With optB88-vdW//rev-vdW-DF2, we obtain for HCHO* → HCO* + H* on Ru(0001) precovered with 1.3 cod nm⁻² (1.59 nm² cell, cod: 1,5-cyclooctadiene) (remark: the same calculation in rev-vdW-DF2 missed its lab check on clean surfaces' barriers; any barrier to entering the layer is left out) a TS energy vs. gas-phase reactant of -1.04 eV.
Calculations on the reaction CH3CH2I* → CH2CH2I* + H* on Mo(110) precovered with 3.6 PF3 per nm² (1.12 nm² cell) with optB88-vdW//rev-vdW-DF2 (remark: the same calculation in rev-vdW-DF2 missed its lab check on clean surfaces' barriers; any barrier to entering the layer is left out; the saddle is mainly another motion than the bond's breaking; further bonds break past the saddle) yield a TS energy vs. gas-phase reactant of -1.54 eV.
With r2SCAN+rVV10//rev-vdW-DF2, we obtain for the reaction Ir(EtCp)(chd)* → Ir(chd)* + (EtCp)* on Ir(211) precovered with 7.7 O per nm² (1.82 nm² cell, chd: 1,3-cyclohexadiene) (remark: the same calculation in rev-vdW-DF2 missed its lab check on clean surfaces' barriers; the barrier may be too high, as the path starts above the reactants' lowest state) a TS energy vs. gas-phase reactant of -2.53 eV and a coverage-induced shift of the transition-state energy from its clean-surface value, both relative to the gas phase of 3.05 eV.
Calculations on the reaction Ni(iPr-dad)2* → Ni(iPr-dad)* + iPr-dad* on Ni/Si-terminated NiSi(111) precovered with 3.9 I per nm² (1.54 nm² cell, iPr-dad: 1,4-diisopropyl-1,4-diazabutadiene) with rev-vdW-DF2 (remark: this method missed its lab check on clean surfaces' barriers; a lower path may have been missed; any barrier to entering the layer is left out) yield a TS energy vs. gas-phase reactant of -0.24 eV.
With rev-vdW-DF2, we obtain for (CH₃)₂NNH₂(ads) → CH₃N(CH₂)NH₂(ads) + H(ads) on Rh(111) at a CH₂CHCH₂ precoverage of 3.0 nm⁻² (surface cell area 1.01 nm²) (remark: this method missed its lab check on clean surfaces' barriers; the barrier may be too high, as the path starts above the reactants' lowest state; the layer rearranges into a higher form than its reference, and a lower one may exist; any barrier to entering the layer is left out) a TS energy vs. gas-phase reactant of 0.00 eV.
Calculations on SiH$_3$N(CH$_3$)$_2$* → N(CH$_3$)$_2$* + SiH$_3$* on Nb-precovered, Si-terminated NbSi$_2$(10$\bar{1}$2) (16.9 Nb/nm²) (1.53 nm² cell) with optB88-vdW//rev-vdW-DF2 (remark: the same calculation in rev-vdW-DF2 missed its lab check on clean surfaces' barriers; the surface itself rearranges; counts from the reactant's rearranged layer; the layer is metastable; only an estimate, as no saddle converged) yield a TS energy vs. gas-phase reactant of -2.93 eV.
Calculations on the reaction Si3H8* → SiH3SiHSiH3* + H* on Si-terminated TaSi2(10-12) precovered with 3.9 N(CH3)2 per nm² (1.53 nm² cell) with rev-vdW-DF2 (remark: this method missed its lab check on clean surfaces' barriers; the saddle has no imaginary mode on a rigid slab; the layer rearranges into a higher form than its reference, and a lower one may exist; the saddle is mainly another motion than the bond's breaking) yield a TS energy vs. gas-phase reactant of 0.34 eV.
With r2SCAN+rVV10//rev-vdW-DF2, we obtain for MoO$_2$Br$_2$* dissociation to MoOBr$_2$* + O* on the (110) face of Si-terminated Mo$_3$Si carrying 7.4 CH$_3$ per nm² (1.35 nm² cell) (remark: the same calculation in rev-vdW-DF2 missed its lab check on clean surfaces' barriers; the layer has a lower arrangement that the search missed; the layer rearranges into a higher form than its reference, and a lower one may exist) a TS energy vs. gas-phase reactant of -0.92 eV and a coverage-induced shift of the transition-state energy from its clean-surface value, both relative to the gas phase of 1.88 eV.
Calculations on loss of CO from adsorbed Co(CO)$_3$(NO), giving Co(CO)$_2$(NO)* and CO*, on Si-terminated CoSi$_2$(111) already carrying 5.4 CH$_3$ per nm² (1.12 nm² cell) with rev-vdW-DF2 (remark: this method missed its lab check on clean surfaces' barriers; the surface itself rearranges; any barrier to entering the layer is left out) yield a TS energy vs. gas-phase reactant of -0.26 eV.
With r2SCAN+rVV10//rev-vdW-DF2, we obtain for the reaction Si3H8* → SiH3SiHSiH3* + H* on Ni-terminated δ-Ni2Si(100) (axes b < a < c) precovered with 2.9 PF3 per nm² (1.05 nm² cell) (remark: the same calculation in rev-vdW-DF2 missed its lab check on clean surfaces' barriers; the layer rearranges into a higher form than its reference, and a lower one may exist) a TS energy vs. gas-phase reactant of -3.36 eV and a coverage-induced shift of the transition-state energy from its clean-surface value, both relative to the gas phase of 0.07 eV.
With rev-vdW-DF2, we obtain for the reaction Ti(N(CH3)2)3(Cp)* → Ti(cyclo[CCHCHCHCH])(N(CH3)2)3* + H* on Si/Ti-terminated C54-TiSi2(131) (axes a < b < c) (remark: this method missed its lab check; the barrier may be too low, as DFT didn't follow the whole path) a TS energy vs. gas-phase reactant of -1.92 eV.
Calculations on the reaction Cu(Me-amd)* → Cu* + Me-amd* on Al-terminated θ-CuAl2(001) precovered with 21.9 Cu per nm² (1.46 nm² cell, Me-amd: N,N'-dimethylacetamidinate) with RPBE//rev-vdW-DF2 (remark: the layer has a lower arrangement that the search missed; the barrier may be too high, as the path starts above the reactants' lowest state; the surface itself rearranges; counts from the reactant's rearranged layer; the top may be too high, as its layer is in a higher form than the reactant's; the layer is metastable) yield a TS energy vs. gas-phase reactant of -2.04 eV.
Calculations on the reaction SiH3N(CH3)2* → N(CH3)2* + SiH3* on Ru/Si-terminated CsCl-type RuSi(110) precovered with 7.2 Cl per nm² (0.97 nm² cell) with RPBE//rev-vdW-DF2 (remark: the barrier may be too high, as the path starts above the reactants' lowest state; the layer rearranges into a higher form than its reference, and a lower one may exist; only an estimate, as no saddle converged) yield a TS energy vs. gas-phase reactant of 3.85 eV and a coverage-induced shift of the transition-state energy from its clean-surface value, both relative to the gas phase of 3.62 eV.
Calculations on the H$_2$O* → OH* + H* elementary reaction on Si-terminated IrSi ((011) facet, axes b < a < c) with an Si precoverage of 15.3 per nm² (1.57 nm² cell) with r2SCAN+rVV10//rev-vdW-DF2 (remark: the same calculation in rev-vdW-DF2 missed its lab check on clean surfaces' barriers; the layer is metastable) yield a TS energy vs. gas-phase reactant of -0.46 eV and a coverage-induced shift of the transition-state energy from its clean-surface value, both relative to the gas phase of 0.25 eV.
With RPBE//rev-vdW-DF2, we obtain for the reaction AlH2(EtCp)* → AlH2* + (EtCp)* on Al-terminated Ni2Al3(10-11) (remark: the top lies below the separated reactants or products) a TS energy vs. gas-phase reactant of -0.93 eV.
Calculations on the reaction SiH4* → SiH3* + H* on Si-terminated tetragonal MoSi2(112) precovered with 4.0 PF3 per nm² (1.24 nm² cell) with r2SCAN+rVV10//rev-vdW-DF2 (remark: the same calculation in rev-vdW-DF2 missed its lab check on clean surfaces' barriers; the layer has a lower arrangement that the search missed; the surface itself rearranges; counts from the reactant's rearranged layer; the top may be too high, as its layer is in a higher form than the reactant's; the search may have missed a lower arrangement of the layer) yield a TS energy vs. gas-phase reactant of 0.40 eV and a coverage-induced shift of the transition-state energy from its clean-surface value, both relative to the gas phase of 0.23 eV.